DFT results

amorphous InGaZnO4 (cooled at 3 K/ps), Zn atom (bonded to 4 O; 3.95 Å from the defect) at an O vacancy holding one H (charge +1; as H on metal; the missing O was bonded to 2 In, 1 Ga and 1 Zn; nearest metals Ga at 1.6 Å, Zn at 2.0 Å, In at 2.2 Å, In at 2.6 Å and Zn at 3.3 Å) by DFT-r2SCAN (remark: not checked against measurements; a learned potential made the glass; without the cell's charged background, about 0.2 eV higher per unit of positive charge; with the core hole its sign may differ) → initial-state contribution to the Zn 1s binding energy shift from the average over Zn atoms in the defect-free film 0.50 eV, Zn 1s binding energy shift in the initial-state approximation, relative to the same atom without the defect 0.02 eV